Simulation summary

According to r2SCAN on HSE06 geometries, Ta at the Al position (TaAl) in wurtzite aluminum nitride (charge -1, spin 3/2, about Cs symmetry, nucleus: Al with 4 N at 1.86 to 1.95 Å, 2.93 Å from the atom with the most spin, mean of 2 alike) (remark: sensitive to the k-mesh) has a quadrupole coupling eQVzz/h of ²⁷Al of -4.62 MHz and a net spin on the atom (in its Voronoi cell) of 0.136 electrons.